Computed values

WCl6/Mo(110), clean surface (non-dissociative adsorption, θ = 0.89 nm⁻²) was studied in r²SCAN+rVV10 (remark: at best metastable, as a reacted form is lower in r2SCAN+rVV10), where its minimum Cl-Mo distance between adsorbate Cl and surface Mo equals 2.50 Å and its largest-magnitude change in W-Cl bond length on adsorption (signed) equals 0.351 Å.